Cu2MoB4 (space group Immm, #71)
functional: r2SCAN meta-GGA
volume: 8.9 Å3/atom

Co3Mo3Nb (space group P-6m2, #187)
functional: PET-OMat-S (machine-learned potential)
volume: 13.7 Å3/atom

GeSi2O6 (space group C222)
functional: r2SCAN meta-GGA
volume: 14.5 Å3/atom

Cu7Ag (space group R-3m, #166)
functional: SevenNet-l3i5 (machine-learned potential)
volume: 12.7 Å3/atom